* hexagonal yttrium (P6$_{3}$/mmc, No. 194), (11$\bar{2}$0) cleavage: DFT-r2SCAN (remark: this method missed its lab check; a lower, probably false magnetic state was set aside; leaves out plastic flow and lattice trapping) Griffith mode-I fracture toughness (lowest over the crack front's directions) 0.381 MPa m^0.5, Griffith mode-I fracture toughness (highest over the crack front's directions) 0.384 MPa m^0.5
* GaSe (P63/mmc), cleavage on the (0001) plane, β-GaS-type structure: r2SCAN+rVV10 (remark: this method missed its lab check; leaves out plastic flow and lattice trapping) Griffith mode-I fracture toughness 0.087 MPa m^0.5